Calculated properties

Compound	Symmetry	System	Functional	Ru off-centering distance d_off [Å]
3C-SiC	F-43m	Ru on C's site, neutral	r2SCAN	0.00